Computed values

| crystal | space group | case | functional | result | experiment |
|---|---|---|---|---|---|
| C2 Cu1 N3 | Cmcm, no. 63 | - | an independent-particle absorption spectrum (r2SCAN, shifted to HSE06's gap) | calculated height of the onset of absorption above the band gap 0.29 eV; birefringence at 589 nm 0.996; refractive index at 589 nm 2.11 | - |
| Bi2 O9 Si3 | P6_3/m, no. 176 | - | an independent-particle absorption spectrum (r2SCAN, shifted to HSE06's gap) | calculated height of the onset of absorption above the band gap 0.68 eV; birefringence at 589 nm 0.041; refractive index at 589 nm 1.83 | - |
| In1 Se2 | C2/m, no. 12 | - | an independent-particle absorption spectrum (r2SCAN, shifted to HSE06's gap) | calculated height of the onset of absorption above the band gap 0.77 eV; birefringence at 589 nm 0.481; refractive index at 589 nm 3.79 | - |
| Ca2Ge | Pnma | gap: own, wavelength: 589, thickness: 500 | an independent-particle absorption spectrum (r2SCAN, shifted to r2SCAN+rVV10's gap) | calculated height of the onset of absorption above the band gap 0.46 eV; refractive index at 589 nm 4.69; birefringence at 589 nm 1.143 | - |
| CsPaO3 | Pm-3m | gap: own, wavelength: 589, thickness: 500 | r²SCAN | calculated height of the onset of absorption above the band gap 0.58 eV; calculated Kane energy of the transition across the least direct gap 0.00 eV; refractive index at 589 nm 2.25; birefringence at 589 nm 0.000 | - |
| orthorhombic Y2W3O12 | Pbcn, no. 60 | - | an independent-particle absorption spectrum (r2SCAN, shifted to HSE06's gap) | calculated height of the onset of absorption above the band gap 0.10 eV; birefringence at 589 nm 0.006; refractive index at 589 nm 1.72 | - |
| S4 Sn3 Sr1 | R3m, no. 160 | gap: HSE06, wavelength: 589, thickness: 500 | an independent-particle absorption spectrum (r2SCAN, shifted to HSE06's gap) | calculated height of the onset of absorption above the band gap 0.19 eV; refractive index at 589 nm 3.76; birefringence at 589 nm 0.194 | - |
| BaGa2As2 | P21/c | - | an independent-particle absorption spectrum (r2SCAN, shifted to HSE06's gap) | calculated height of the onset of absorption above the band gap 0.21 eV; birefringence at 589 nm 0.707; refractive index at 589 nm 4.54 | - |
| Cd2GeTe4 | I-4 | - | an independent-particle absorption spectrum (r2SCAN, shifted to HSE06's gap) | calculated height of the onset of absorption above the band gap 0.11 eV; birefringence at 589 nm 0.222; refractive index at 589 nm 4.01 | - |
| hexagonal Li2O2 | P6_3/mmc, no. 194 | gap: HSE06, wavelength: 589, thickness: 500 | an independent-particle absorption spectrum (r2SCAN, shifted to HSE06's gap) | calculated height of the onset of absorption above the band gap 0.02 eV; refractive index at 589 nm 1.66; birefringence at 589 nm 0.338 | - |
| In2 S1 Te1 | P3m1, no. 156 | - | an independent-particle absorption spectrum (r2SCAN, shifted to HSE06's gap) | calculated height of the onset of absorption above the band gap 0.89 eV; birefringence at 589 nm 0.124; refractive index at 589 nm 3.60 | - |
| delafossite CuFeO2 | R-3m | gap: HSE06, wavelength: 589, thickness: 50 | an independent-particle absorption spectrum (r2SCAN+U, shifted to HSE06's gap) | calculated height of the onset of absorption above the band gap 0.19 eV; refractive index at 589 nm 3.09; birefringence at 589 nm 0.402 | - |
| Al2 Mo3 O12 | Pbcn, no. 60 | - | an independent-particle absorption spectrum (r2SCAN, shifted to HSE06's gap) | calculated height of the onset of absorption above the band gap 0.10 eV; birefringence at 589 nm 0.008; refractive index at 589 nm 1.93 | - |
| Cu2 Ga2 S1 Te3 | C2, no. 5 | gap: own, wavelength: 589, thickness: 500 | r²SCAN | calculated height of the onset of absorption above the band gap 0.12 eV; calculated Kane energy of the transition across the least direct gap 2.11 eV; refractive index at 589 nm 3.65; birefringence at 589 nm 0.147 | - |
| As1 Bi1 Cd2 O6 | Cmc2_1, no. 36 | gap: own, wavelength: 589, thickness: 500 | r²SCAN | calculated height of the onset of absorption above the band gap 0.24 eV; calculated Kane energy of the transition across the least direct gap 0.00 eV; refractive index at 589 nm 2.17; birefringence at 589 nm 0.102 | - |
| garnet-type Sr3Y2Ge3O12 | - | - | an independent-particle absorption spectrum (r2SCAN, shifted to HSE06's gap) | calculated height of the onset of absorption above the band gap 0.21 eV; birefringence at 589 nm 0.000; refractive index at 589 nm 1.80 | - |
| Ni1 O1 | Fm-3m, no. 225 | gap: HSE06, wavelength: 207, thickness: 500 | an independent-particle absorption spectrum (r2SCAN+U, shifted to HSE06's gap) | calculated height of the onset of absorption above the band gap 0.51 eV; refractive index at 207 nm 1.94; birefringence at 207 nm 0.051 | refractive index = 2.37 (293 K), size of the birefringence = 0.003 (at 590 nm, thin layer, single antiferromagnetic domain below Néel temperature, optic axis [111], approximate) |
| O6 V1 Y3 | Ibca, no. 73 | - | an independent-particle absorption spectrum (r2SCAN, shifted to HSE06's gap) | calculated height of the onset of absorption above the band gap 0.22 eV; birefringence at 589 nm 0.012; refractive index at 589 nm 1.94 | - |
| zinc-blende ZnSe | F-43m | - | an independent-particle absorption spectrum (r2SCAN+rVV10, shifted to G0W0's gap) | calculated height of the onset of absorption above the band gap 0.02 eV | - |
| Y4O4S3 | Cm | - | an independent-particle absorption spectrum (r2SCAN, shifted to HSE06's gap) | calculated height of the onset of absorption above the band gap 0.10 eV; birefringence at 589 nm 0.758; refractive index at 589 nm 2.46 | - |
| Cd2 P2 Sr1 | P-3m1, no. 164 | - | an independent-particle absorption spectrum (r2SCAN, shifted to HSE06's gap) | calculated height of the onset of absorption above the band gap 0.07 eV | - |
| Cs2 Te2 | Pbam, no. 55 | gap: HSE06, wavelength: 589, thickness: 500 | an independent-particle absorption spectrum (r2SCAN, shifted to HSE06's gap) | calculated height of the onset of absorption above the band gap 0.43 eV; refractive index at 589 nm 2.60; birefringence at 589 nm 0.799 | - |
| Cs2 O11 Ti5 | C2/m, no. 12 | gap: own, wavelength: 589, thickness: 500 | r²SCAN | calculated height of the onset of absorption above the band gap 0.11 eV; calculated Kane energy of the transition across the least direct gap 0.07 eV; refractive index at 589 nm 2.08; birefringence at 589 nm 0.112 | - |
| Co1 Cu2 O2 Se2 Sr2 | I4/mmm, no. 139 | gap: HSE06, wavelength: 193, thickness: 500 | an independent-particle absorption spectrum (r2SCAN+rVV10, shifted to HSE06's gap) | calculated height of the onset of absorption above the band gap 0.09 eV; refractive index at 193 nm 2.43; birefringence at 193 nm 0.782 | - |
| Ag2 Ge1 Te4 Zn1 | I-4, no. 82 | gap: own, wavelength: 589, thickness: 500 | r²SCAN | calculated height of the onset of absorption above the band gap 0.14 eV; calculated Kane energy of the transition across the least direct gap 2.61 eV; refractive index at 589 nm 2.91; birefringence at 589 nm 0.211 | - |
| OsAl2 | I4/mmm | - | an independent-particle absorption spectrum (r2SCAN, shifted to HSE06's gap) | calculated height of the onset of absorption above the band gap 1.20 eV; birefringence at 589 nm 0.162; refractive index at 589 nm 4.10 | - |
| Cd3 Se1 Te2 | Cc, no. 9 | - | an independent-particle absorption spectrum (r2SCAN, shifted to HSE06's gap) | calculated height of the onset of absorption above the band gap 0.06 eV; birefringence at 589 nm 0.019; refractive index at 589 nm 2.89 | - |
| In1 K1 O2 | R-3m, no. 166 | gap: own, wavelength: 589, thickness: 500 | r²SCAN | calculated height of the onset of absorption above the band gap 0.41 eV; calculated Kane energy of the transition across the least direct gap 0.00 eV; refractive index at 589 nm 1.91; birefringence at 589 nm 0.081 | - |
| O6 Sn1 Ti2 | P-31m, no. 162 | gap: HSE06, wavelength: 589, thickness: 500 | an independent-particle absorption spectrum (r2SCAN, shifted to HSE06's gap) | calculated height of the onset of absorption above the band gap 0.70 eV; refractive index at 589 nm 2.35; birefringence at 589 nm 0.158 | - |
| C1 Mg1 N2 | R-3m, no. 166 | - | an independent-particle absorption spectrum (r2SCAN, shifted to HSE06's gap) | calculated height of the onset of absorption above the band gap 1.18 eV; birefringence at 589 nm 0.754; refractive index at 589 nm 1.91 | - |
| stannite CuZn2GaSe4 | - | gap: HSE06, wavelength: 589, thickness: 500 | an independent-particle absorption spectrum (r2SCAN, shifted to HSE06's gap) | calculated height of the onset of absorption above the band gap 0.08 eV; refractive index at 589 nm 2.91; birefringence at 589 nm 0.072 | - |
| Gd6 O12 W1 | R-3, no. 148 | - | an independent-particle absorption spectrum (r2SCAN, shifted to HSE06's gap) | calculated height of the onset of absorption above the band gap 0.07 eV | - |